Relaxed structures from a DFT study of SiCl4 adsorbed on Si-terminated C54-TiSi2(111) precovered with 8.8 Br per nm²

They can include metastable forms and reference structures, such as a clean host or a free molecule. Learned potentials proposed many of the starting structures, and made any amorphous part.

A slab (Br12Cl4Si49Ti24), relaxed in rev-vdW-DF2 with the first 30 atoms held:
89
Lattice="11.8869 0 0 -3.2621 11.4608 0 0 0 27.5" pbc="T T F"
Si 0.07 2.651 6
Si 6.014 2.651 6
Si 2.945 6.471 6
Si 8.889 6.471 6
Si -0.123 10.292 6
Si 5.82 10.292 6
Si 3.042 1.896 6.934
Si 8.986 1.896 6.934
Si -0.026 5.716 6.934
Si 5.917 5.716 6.934
Si 2.849 9.536 6.934
Si 8.792 9.536 6.934
Ti 5.072 0.384 7.256
Ti 11.016 0.384 7.256
Ti 2.004 4.204 7.256
Ti 7.947 4.204 7.256
Ti -1.065 8.024 7.256
Ti 4.879 8.024 7.256
Ti -0.968 3.448 8.19
Ti 4.975 3.448 8.19
Ti 1.907 7.269 8.19
Ti 7.85 7.269 8.19
Ti -1.162 11.089 8.19
Ti 4.782 11.089 8.19
Si 1.062 1.936 8.512
Si 7.005 1.936 8.512
Si 3.937 5.757 8.512
Si 9.88 5.757 8.512
Si 0.868 9.577 8.512
Si 6.812 9.577 8.512
Si 9.913 1.242 9.424
Si 0.922 5.042 9.416
Si 6.856 5.021 9.419
Si -2.128 8.787 9.436
Si 3.807 8.859 9.428
Si 3.962 1.229 9.469
Si 8.615 11.103 9.65
Si 2.922 3.49 9.665
Si 8.851 3.498 9.726
Si -0.181 7.272 9.727
Si 5.787 7.272 9.71
Si 2.697 11.155 9.689
Si -0.017 2.658 10.515
Si 2.899 6.574 10.501
Si 5.948 2.723 10.626
Si -0.134 10.351 10.71
Si 5.813 10.389 10.712
Si 8.8 6.403 10.763
Ti 7.735 8.734 10.965
Ti 7.956 1.188 11.066
Ti 4.863 5.046 11.07
Ti 1.813 8.813 11.144
Ti -0.958 4.941 11.162
Ti 2.02 1.175 11.291
Ti 1.884 4.237 11.821
Si -2.265 10.259 11.814
Ti 10.941 0.377 11.937
Ti 4.999 0.494 11.95
Ti 4.74 7.966 11.949
Si 3.736 10.273 11.873
Si 3.919 2.846 12.038
Ti 7.814 4.139 11.981
Ti -1.286 7.847 12.025
Si 1.015 6.571 12.059
Si 9.882 2.668 12.241
Si 6.779 6.438 12.19
Si 0.325 2.484 12.969
Si 3.223 6.178 13.05
Si 5.826 3.251 13.267
Si 7.035 9.149 13.313
Si 1.186 9.422 13.483
Si 8.51 7.251 13.557
Br 7.123 0.402 13.678
Br 3.157 0.68 13.773
Br -0.674 5.827 13.762
Br 8.848 3.493 14.348
Br -1.049 9.131 14.373
Br 5.177 8.454 14.515
Br 7.393 11.2 14.479
Br 0.574 2.749 15.254
Br 2.981 5.829 15.301
Br 5.477 3.205 15.525
Br 2.059 9.498 15.574
Br 8.438 6.931 15.844
Cl 7.998 0.896 17.265
Cl 5.892 9.323 17.998
Cl 11.17 0.492 18.182
Si 6 11.303 18.468
Cl 8.728 0.112 20.412

A slab (Br12Cl4Si49Ti24), relaxed in rev-vdW-DF2 with the first 30 atoms held:
89
Lattice="11.8869 0 0 -3.2621 11.4608 0 0 0 27.5" pbc="T T F"
Si 0.07 2.651 6
Si 6.014 2.651 6
Si 2.945 6.471 6
Si 8.889 6.471 6
Si -0.123 10.292 6
Si 5.82 10.292 6
Si 3.042 1.896 6.934
Si 8.986 1.896 6.934
Si -0.026 5.716 6.934
Si 5.917 5.716 6.934
Si 2.849 9.536 6.934
Si 8.792 9.536 6.934
Ti 5.072 0.384 7.256
Ti 11.016 0.384 7.256
Ti 2.004 4.204 7.256
Ti 7.947 4.204 7.256
Ti -1.065 8.024 7.256
Ti 4.879 8.024 7.256
Ti -0.968 3.448 8.19
Ti 4.975 3.448 8.19
Ti 1.907 7.269 8.19
Ti 7.85 7.269 8.19
Ti -1.162 11.089 8.19
Ti 4.782 11.089 8.19
Si 1.062 1.936 8.512
Si 7.005 1.936 8.512
Si 3.937 5.757 8.512
Si 9.88 5.757 8.512
Si 0.868 9.577 8.512
Si 6.812 9.577 8.512
Si 9.913 1.241 9.427
Si 0.922 5.043 9.416
Si 6.858 5.023 9.418
Si -2.129 8.789 9.436
Si 3.81 8.858 9.427
Si 3.962 1.227 9.47
Si 2.923 3.488 9.663
Si 8.852 3.497 9.726
Si -0.18 7.271 9.724
Si 5.788 7.275 9.713
Si 8.617 11.102 9.654
Si 2.696 11.153 9.69
Si -0.017 2.659 10.512
Si 2.899 6.573 10.502
Si 5.95 2.721 10.624
Si -0.143 10.354 10.708
Si 5.815 10.389 10.718
Si 8.801 6.402 10.759
Ti 7.739 8.736 10.98
Ti 7.956 1.188 11.074
Ti 4.863 5.044 11.066
Ti 1.81 8.812 11.122
Ti -0.954 4.943 11.169
Ti 2.02 1.18 11.295
Ti 1.886 4.235 11.815
Si -2.264 10.267 11.831
Ti 10.942 0.382 11.938
Si 3.734 10.269 11.875
Ti 4.996 0.489 11.954
Si 3.923 2.846 12.039
Ti 7.816 4.142 11.978
Ti -1.28 7.85 12.015
Ti 4.731 7.96 11.955
Si 1.023 6.571 12.063
Si 9.879 2.672 12.241
Si 6.773 6.435 12.187
Si 0.319 2.498 12.967
Si 3.229 6.159 13.053
Si 5.839 3.235 13.262
Si 7.018 9.17 13.312
Si 1.171 9.404 13.45
Si 8.509 7.262 13.53
Br 7.105 0.382 13.702
Br 3.163 0.713 13.783
Br -0.672 5.857 13.776
Br 8.853 3.504 14.345
Br -1.092 9.183 14.326
Br 5.184 8.441 14.533
Br 7.379 11.208 14.491
Br 0.551 2.759 15.249
Br 3.006 5.765 15.298
Br 5.509 3.179 15.52
Br 2.013 9.393 15.547
Br 8.439 6.972 15.823
Cl -1.242 11.241 17.402
Cl 5.124 0.538 18.334
Cl 2.783 2.897 18.291
Si 3.151 0.93 18.651
Cl 2.674 0.486 20.579

A slab (Br12Cl4Si49Ti24), relaxed in rev-vdW-DF2 with the first 30 atoms held:
89
Lattice="11.8869 0 0 -3.2621 11.4608 0 0 0 27.5" pbc="T T F"
Si 0.07 2.651 6
Si 6.014 2.651 6
Si 2.945 6.471 6
Si 8.889 6.471 6
Si -0.123 10.292 6
Si 5.82 10.292 6
Si 3.042 1.896 6.934
Si 8.986 1.896 6.934
Si -0.026 5.716 6.934
Si 5.917 5.716 6.934
Si 2.849 9.536 6.934
Si 8.792 9.536 6.934
Ti 5.072 0.384 7.256
Ti 11.016 0.384 7.256
Ti 2.004 4.204 7.256
Ti 7.947 4.204 7.256
Ti -1.065 8.024 7.256
Ti 4.879 8.024 7.256
Ti -0.968 3.448 8.19
Ti 4.975 3.448 8.19
Ti 1.907 7.269 8.19
Ti 7.85 7.269 8.19
Ti -1.162 11.089 8.19
Ti 4.782 11.089 8.19
Si 1.062 1.936 8.512
Si 7.005 1.936 8.512
Si 3.937 5.757 8.512
Si 9.88 5.757 8.512
Si 0.868 9.577 8.512
Si 6.812 9.577 8.512
Si 3.977 1.236 9.439
Si 9.929 1.217 9.425
Si 0.931 5.038 9.404
Si 6.852 5.012 9.421
Si -2.138 8.803 9.423
Si 3.817 8.893 9.427
Si 2.907 3.489 9.719
Si 8.852 3.473 9.709
Si -0.209 7.288 9.674
Si 5.796 7.276 9.713
Si 8.645 11.093 9.658
Si 2.711 11.161 9.712
Si 2.983 6.666 10.46
Si -0.014 2.691 10.561
Si 5.949 2.696 10.646
Si 8.787 6.414 10.747
Si 5.814 10.369 10.7
Si -0.111 10.398 10.785
Ti -1.003 4.964 11.043
Ti 7.748 8.73 10.967
Ti 1.965 1.173 11.065
Ti 7.973 1.166 11.061
Ti 4.852 5.005 11.059
Ti 1.812 8.848 11.15
Ti 10.958 0.332 11.924
Si 1.017 6.579 11.888
Si 3.765 10.244 11.927
Si -2.221 10.28 11.882
Ti 5.061 0.51 11.984
Ti 1.772 4.142 12.008
Ti 7.873 4.124 11.968
Ti -1.274 7.841 11.989
Ti 4.76 7.938 11.983
Si 3.898 2.752 12.079
Si 9.984 2.655 12.218
Si 6.76 6.391 12.168
Si 3.195 6.159 12.908
Si 0.449 2.218 13.1
Si 5.828 3.343 13.235
Si 7.007 9.002 13.327
Si 8.538 7.143 13.523
Si 1.107 9.42 13.549
Br 7.306 0.419 13.644
Br -0.57 5.771 13.637
Br 8.964 3.467 14.318
Br -1.27 9.237 14.288
Br 4.084 0.209 14.435
Br 7.285 11.049 14.453
Br 2.559 4.655 14.623
Br 5.183 8.284 14.598
Br 0.656 2.01 15.403
Br 5.666 3.426 15.526
Br 1.864 8.453 15.471
Br 8.549 6.782 15.814
Cl 0.428 5.559 17.65
Cl 3.669 6.335 17.873
Cl 2.681 3.208 18.362
Si 2.174 5.161 18.62
Cl 1.946 5.554 20.604

A slab (Br12Cl4Si49Ti24), relaxed in rev-vdW-DF2 with the first 30 atoms held:
89
Lattice="11.8869 0 0 -3.2621 11.4608 0 0 0 27.5" pbc="T T F"
Si 0.07 2.651 6
Si 6.014 2.651 6
Si 2.945 6.471 6
Si 8.889 6.471 6
Si -0.123 10.292 6
Si 5.82 10.292 6
Si 3.042 1.896 6.934
Si 8.986 1.896 6.934
Si -0.026 5.716 6.934
Si 5.917 5.716 6.934
Si 2.849 9.536 6.934
Si 8.792 9.536 6.934
Ti 5.072 0.384 7.256
Ti 11.016 0.384 7.256
Ti 2.004 4.204 7.256
Ti 7.947 4.204 7.256
Ti -1.065 8.024 7.256
Ti 4.879 8.024 7.256
Ti -0.968 3.448 8.19
Ti 4.975 3.448 8.19
Ti 1.907 7.269 8.19
Ti 7.85 7.269 8.19
Ti -1.162 11.089 8.19
Ti 4.782 11.089 8.19
Si 1.062 1.936 8.512
Si 7.005 1.936 8.512
Si 3.937 5.757 8.512
Si 9.88 5.757 8.512
Si 0.868 9.577 8.512
Si 6.812 9.577 8.512
Si 3.977 1.236 9.438
Si 9.931 1.218 9.423
Si 0.93 5.038 9.403
Si 6.85 5.012 9.422
Si -2.139 8.803 9.423
Si 3.815 8.891 9.425
Si 2.907 3.489 9.722
Si 8.851 3.473 9.709
Si -0.21 7.288 9.673
Si 5.797 7.277 9.715
Si 8.646 11.093 9.657
Si 2.71 11.161 9.711
Si 2.982 6.663 10.461
Si -0.012 2.695 10.563
Si 5.946 2.695 10.646
Si 8.783 6.413 10.746
Si 5.817 10.371 10.698
Si -0.108 10.396 10.79
Ti -1.006 4.966 11.039
Ti 7.749 8.732 10.97
Ti 1.966 1.171 11.06
Ti 7.975 1.167 11.056
Ti 4.851 5.003 11.064
Ti 1.814 8.845 11.15
Ti 10.961 0.337 11.921
Si 1.014 6.577 11.884
Si 3.765 10.245 11.919
Si -2.219 10.283 11.884
Ti 5.064 0.51 11.984
Ti 1.771 4.145 12.012
Ti 7.87 4.122 11.968
Ti -1.277 7.843 11.988
Ti 4.755 7.937 11.983
Si 3.892 2.745 12.085
Si 9.991 2.66 12.216
Si 6.758 6.391 12.171
Si 3.191 6.16 12.914
Si 0.464 2.211 13.102
Si 5.826 3.33 13.235
Si 6.994 9.017 13.324
Si 8.529 7.158 13.522
Br 7.324 0.428 13.626
Br -0.582 5.771 13.63
Si 1.115 9.389 13.556
Br 8.961 3.47 14.316
Br -1.28 9.253 14.28
Br 7.282 11.066 14.442
Br 4.13 0.17 14.454
Br 2.561 4.676 14.648
Br 5.165 8.309 14.593
Br 0.734 1.957 15.396
Br 5.672 3.388 15.528
Br 1.823 8.37 15.478
Br 8.527 6.805 15.812
Cl 3.528 11.214 17.272
Cl 9.477 1.674 17.613
Cl 6.481 9.83 17.908
Si 5.289 11.446 18.269
Cl 8.192 0.127 20.266

A slab (Br12Cl4Si49Ti24), relaxed in rev-vdW-DF2 with the first 30 atoms held:
89
Lattice="11.8869 0 0 -3.2621 11.4608 0 0 0 27.5" pbc="T T F"
Si 0.07 2.651 6
Si 6.014 2.651 6
Si 2.945 6.471 6
Si 8.889 6.471 6
Si -0.123 10.292 6
Si 5.82 10.292 6
Si 3.042 1.896 6.934
Si 8.986 1.896 6.934
Si -0.026 5.716 6.934
Si 5.917 5.716 6.934
Si 2.848 9.536 6.934
Si 8.792 9.536 6.934
Ti 5.072 0.384 7.256
Ti 11.016 0.384 7.256
Ti 2.004 4.204 7.256
Ti 7.947 4.204 7.256
Ti -1.065 8.024 7.256
Ti 4.878 8.024 7.256
Ti -0.968 3.448 8.19
Ti 4.975 3.448 8.19
Ti 1.907 7.269 8.19
Ti 7.85 7.269 8.19
Ti -1.162 11.089 8.19
Ti 4.782 11.089 8.19
Si 1.062 1.936 8.512
Si 7.005 1.936 8.512
Si 3.937 5.757 8.512
Si 9.88 5.757 8.512
Si 0.868 9.577 8.512
Si 6.812 9.577 8.512
Si 3.977 1.235 9.438
Si 9.931 1.218 9.423
Si 0.931 5.038 9.403
Si 6.85 5.011 9.422
Si -2.139 8.803 9.423
Si 3.816 8.891 9.425
Si 2.907 3.489 9.722
Si 8.851 3.473 9.709
Si -0.211 7.288 9.672
Si 5.797 7.278 9.714
Si 8.646 11.093 9.658
Si 2.71 11.161 9.711
Si 2.983 6.663 10.461
Si -0.012 2.695 10.563
Si 5.946 2.695 10.646
Si 8.783 6.413 10.746
Si 5.817 10.371 10.698
Si -0.109 10.396 10.79
Ti -1.006 4.966 11.039
Ti 7.749 8.732 10.97
Ti 1.966 1.171 11.06
Ti 7.975 1.167 11.056
Ti 4.851 5.003 11.064
Ti 1.814 8.845 11.15
Ti 10.961 0.336 11.921
Si 1.014 6.576 11.883
Si 3.765 10.245 11.92
Si -2.219 10.282 11.885
Ti 5.064 0.51 11.984
Ti 1.772 4.145 12.012
Ti 7.87 4.122 11.968
Ti -1.276 7.843 11.987
Ti 4.756 7.937 11.983
Si 3.892 2.745 12.085
Si 9.991 2.66 12.216
Si 6.759 6.391 12.171
Si 3.191 6.16 12.914
Si 0.465 2.21 13.101
Si 5.826 3.33 13.235
Si 6.995 9.016 13.324
Si 8.53 7.157 13.522
Br 7.324 0.428 13.625
Br -0.581 5.771 13.629
Si 1.116 9.389 13.555
Br 8.961 3.469 14.316
Br -1.281 9.254 14.28
Br 7.281 11.065 14.441
Br 4.131 0.169 14.454
Br 2.561 4.676 14.648
Br 5.166 8.307 14.594
Br 0.737 1.955 15.395
Br 5.672 3.386 15.528
Br 1.822 8.369 15.478
Br 8.528 6.803 15.812
Cl 3.561 11.196 17.273
Cl 9.501 1.667 17.62
Cl 6.52 9.823 17.909
Si 5.32 11.434 18.272
Cl 8.22 0.109 20.269
